HSE06 gives Cr substituting for Au in AuIn2 (Fm-3m) (1 in 8) a density of states within about 0.4 eV of the Fermi level of 0.295 states/eV per atom, a spin polarisation near the Fermi level of -4.54 %, a net spin moment of the cell of 4.505 μB and a largest spin moment on one atom of 4.144 μB.
WC predicts that orthorhombic In4AlP2Sb3 (010) (Imm2) (4.4 Å thick) has an ionization energy of 4.5 eV.
r2SCAN predicts that tetragonal VNi5P (P4/mmm) has a net magnetic moment of 0.2 μB/atom.
GAM predicts that triclinic Au3Ag7 (P-1) has a density of states within about 0.4 eV of the Fermi level of 0.244 states/eV per atom.
HSE06 gives triclinic In4NP2As (P1) a calculated gap between filled and empty levels of 0.040 eV.
HSE06@PBE gives rock-salt NaCl (001) (11.2 Å thick) an electron affinity of 1.3 eV. In the lab, NaCl (rock salt, Fm-3m) shows an electron affinity of 0.5 eV (single crystal, from lowering of Na work function at Na colloids in NaCl, photoconductivity versus photoemission threshold).
WC gives an Al atom occupying a Fe lattice site in L12 FePd3 (Al doping level: 25%) a density of states within about 0.4 eV of the Fermi level of 0.831 states/eV per atom, a spin polarisation near the Fermi level of -27.79 %, a net spin moment of the cell of 12.86 μB and a largest spin moment on one atom of 3.430 μB.
r2SCAN predicts that the neutral H interstitial in tetragonal Pt3Cu2Al10 (I4/mmm) (simulation box of 30 atoms) has a density of states within about 0.4 eV of the Fermi level of 0.324 states/eV per atom.
rVV10 predicts that monoclinic Ga2SeS (Cm) has a bulk modulus of 33 GPa.
PBEsol gives a neutral Mg vacancy in tetragonal MgNbPd6 (P4/mmm) (pure-element reservoirs, 32-atom supercell) a formation energy of 3.6 eV.
r2SCAN predicts that the (100) surface of Ba2CuGe2O7 (P-421m) (8.5 Å film) has a net magnetic moment of 0.1 μB/atom.
r2SCAN gives tetragonal Ag6InSb (I4/mmm) a formation energy of 0.0 eV/atom.
HSE06 predicts that tetragonal ScMo2Al4 (101) (I4/mmm) (16.5 Å thick) has a density of states within about 0.2 eV of the Fermi level of 0.312 states/eV per atom.
r2SCAN gives tetragonal Zr2InSn (P4/mmm) a lattice constant a of 4.488 Å and a lattice constant c of 4.380 Å.
Hartree-Fock predicts that a Ca atom occupying a K lattice site in tetragonal KNbO3 (Ca doping level: 25%) (remark: doubtful) has a net spin moment of the cell of 0.000 μB and a largest spin moment on one atom of 0.000 μB.
MS1 predicts that orthorhombic TiNiAs (100) (Pnma) (12.3 Å thick) (remark: doubtful: it includes the strain energy of another functional's geometry) has a surface energy of 1.9 J/m2.
HSE06 gives orthorhombic ZrSSe (010) (Pnma) (5.8 Å thick) a calculated band gap of 1.5 eV. As measured, ZrSSe (P-3m1) has a band gap of 1.46 eV (single crystal, n-type, approximate).
PBEsol gives neutral interstitial Au in tetragonal Sr2AuAl7 (P4mm) (simulation box of 40 atoms) a density of states within about 0.4 eV of the Fermi level of 0.317 states/eV per atom.
PBEsol gives tetragonal TaRh2 (I4_1/amd) a density of states within about 0.4 eV of the Fermi level of 0.574 states/eV per atom.
HSE06 predicts that hexagonal LiNbTe2 (P6_3/mmc) has a calculated widest gap near the Fermi level of 0.835 eV and a calculated gap between filled and empty levels of 0.835 eV.
r2SCAN predicts that a (110) film of Fe4Ge (about 9 Å thick) has a net magnetic moment of 2.1 μB/atom.
LDA predicts that a neutral Zr vacancy in hexagonal Zr2BTe (P6_3/mmc) (simulation box of 32 atoms) has a density of states within about 0.4 eV of the Fermi level of 0.500 states/eV per atom.
r²SCAN+rVV10 predicts that triclinic Ba7Tl12Zn2S14 (P1) (dopants on nearby sites) has a shortest distance between the two Zn atoms of 2.494 Å.
PBEsol predicts that the (001) surface of Ni3Ge4 (C2/m) (14.0 Å film) has a density of states within about 0.2 eV of the Fermi level of 0.523 states/eV per atom.